Simulation summary

- the 180° domain wall on (100) in polar orthorhombic (Pca21) HfO2, with the tetragonal pattern kept and the polar layers shifted by half a cell, at -2% biaxial strain across the polar axis: DFT (r2SCAN) (remark: not checked against measurements) wall energy 555.9 mJ/m², barrier for the whole wall to move one step (with oxygen staying in its cation tetrahedron) 8.7 mJ/m², change in polarization across the wall (with oxygen staying in its cation tetrahedron) 117.5 μC/cm²